{"compound": "clean (001)-oriented monoclinic HfO2 surface", "system": "Mo atom (bonded to 6 F, and to O of the surface) of intact adsorbed MoF6, adsorbate coverage of 0.95 per nm²", "method": "r2SCAN+rVV10", "remark": "the surface is metastable, as it has a lower form; partly dissociated, with a bond stretched by over 18%; at best metastable, as a reacted form is lower; a bond of the surface opens", "minimum bond distance r_min(Mo–F) [angstrom]": 1.81, "longest Mo–F bond length [angstrom]": 2.21, "Mo(adsorbate)-O(surface) bond distance [angstrom]": 1.79, "perpendicular height above the outermost heavy atom of the adsorbate-free substrate [angstrom]": 1.5}
{"compound": "bare GaSb(110)", "system": "etch step *SbH2 + *SbH → *Sb + SbH3(g) (SbH3 forming from SbH2 and a neighbouring SbH; once the site has reacted with 3 HBr), 1.58 nm² cell", "method": "r2SCAN+rVV10", "remark": "not checked against measurements; the initial surface may have a lower form; the path doesn't form the gaseous product", "activation barrier [eV]": 1.47}